Computed values

Task: estimate the r2SCAN meta-GGA result for monoclinic Ga2GeO5 (#14) (non-spin-polarized).
Answer: theoretical lowest direct bandgap 3.48 eV

Q: What does r2SCAN+U give for monoclinic BaW2O6 (#12) (remark: the magnetic order is undecided)?
A: The magnetic moment is 0.22 Bohr magnetons per atom.

Task: estimate the HSE06 fit to orders, Monte Carlo result for LaCuRe2O6 (R32) (transition: Néel).
Answer: T_N (HSE06, fit to magnetic configurations) 952 K

Task: estimate the r2SCAN+U result for orthorhombic CoMnAlO4 (#74).
Answer: E(lowest collinear) − E(spin spiral) 0.0 meV per magnetic atom, spin rotation per unit length along the spiral propagation direction 0 ° per nm and canting angle from collinear alignment of the spin spiral's closest spins that rotate relative to each other 0.00 °

Task: estimate the r2SCAN+rVV10 result for orthorhombic CmSBr (#59).
Answer: ΔH_f -2.15 eV per atom

Q: What does r2SCAN meta-GGA give for hexagonal TiWC2 (#194)?
A: The shear modulus G is 232.6 GPa and the E is 566 GPa.

Task: estimate the HSE06 hybrid DFT result for rhombohedral zinc metaborate (#148).
Answer: ΔH_f -2.19 eV per atom

Q: What does PBEsol+DMFT at 600 K with a fixed double counting, paramagnetic give for monoclinic Co8Ni3 (#12)?
A: The band gap of the paramagnetic state from DMFT is 0.0 eV, the mass enhancement m*/m from DFT+DMFT is 2.29, the electronic specific heat coefficient γ per formula unit from dynamical mean-field theory is 183.6 mJ/(mol K²), the largest equal-time local moment ⟨m_z²⟩^(1/2) from dynamical mean-field theory (DMFT) is 1.64 Bohr magnetons and the maximum persistent local magnetic moment along one axis in the paramagnetic state (DMFT) is 0.88 Bohr magnetons.

Task: estimate the r2SCAN meta-GGA result for Os2SnB (Pmmn).
Answer: shear modulus G 95 GPa and E 251 GPa

Task: estimate the r2SCAN meta-GGA result for cubic Mo3Fe2SiC (#227).
Answer: largest site-resolved magnetic moment 2.58 Bohr magnetons, magnetization 0.00 T, Fermi-level spin polarization magnitude 0.00 % and energy advantage of parallel spin alignment over the best alternative arrangement -34 meV per magnetic atom

Q: What does r2SCAN+rVV10 give for triclinic MoGe3P5 (#2)?
A: The volume per atom is 18.1 Å³ per atom.

Task: estimate the r2SCAN+U result for monoclinic CaFeRuO4 (#11).
Answer: ΔH_f -1.93 eV per atom

Task: estimate the r2SCAN+U+rVV10 result for triclinic K2NaYAl2V8Si14O46 (#1).
Answer: ΔH_f -2.89 eV per atom

Q: What does r2SCAN, by a search for non-collinear orders give for triclinic BaIrO5 (#2)?
A: The total magnetic moment allowing for noncollinear order is 0.00 μB per formula unit.

Q: What does r2SCAN meta-GGA give for hexagonal BaBeB4O8 (#186)?
A: The theoretical density is 3.96 g/cm3, the energy above the convex hull of competing phases is 78 meV/atom and the atomization energy per atom is 6.52 eV per atom.

Task: estimate the r2SCAN meta-GGA result for PbHf3O8 (P-42m).
Answer: ΔH_f -3.03 eV per atom

Task: estimate the r2SCAN meta-GGA result for tetragonal LiMnN (#129).
Answer: largest site-resolved magnetic moment 3.37 Bohr magnetons, magnetization 0.00 T and energy advantage of parallel spin alignment over the best alternative arrangement -732.4 meV per magnetic atom

Task: estimate the r2SCAN meta-GGA result for hexagonal La3MnBi5 (#193).
Answer: largest site-resolved magnetic moment 4.19 Bohr magnetons, magnetization 0.16 T, Fermi-level spin polarization magnitude 29 % and energy advantage of parallel spin alignment over the best alternative arrangement 63 meV per magnetic atom

Task: estimate the HSE06 hybrid DFT result for tetragonal Mn2TaO6 (#102).
Answer: theoretical E_g 1.58 eV

Q: What does r2SCAN meta-GGA give for tetragonal Ti2AuGa (#139) (non-spin-polarized)?
A: The volume per atom is 16.1 Å³ per atom.

Q: What does r2SCAN+U+rVV10 give for monoclinic CoInTeO5 (#4)?
A: The magnetic moment is 0.00 Bohr magnetons per atom.

Q: What does a test of r2SCAN+U's magnetic order (no splitting calculated) give for Ba8Y4CuW3O24 (I4/mmm) (remark: not an altermagnet)?
A: The HSE06 mean altermagnetic band splitting is 0.000 eV.

Q: What does r2SCAN meta-GGA give for Mn7C (R-3)?
A: The volume per atom is 12.9 Å³ per atom.

Q: What does r2SCAN meta-GGA give for Sr2VO4F (Pc)?
A: The magnetic moment is 0.00 Bohr magnetons per atom.